## gallium antimonide (GaSb) (F-43m, no. 216), under [111] uniaxial tensile stress
r2SCAN meta-GGA results
remark: not checked against measurements; in r2SCAN an instability sets in before the peak
engineering tensile strain at peak stress: 16 %